{"compound": "orthorhombic Ni2Si", "space_group": "Pnma", "system": "tungsten-on-nickel substitution (WNi), the lowest of the inequivalent sites", "method": "RPBE on r2SCAN geometries", "remark": "not checked against measurements", "heat of solution of tungsten (references: bulk W and bulk Ni) [eV]": 1.36}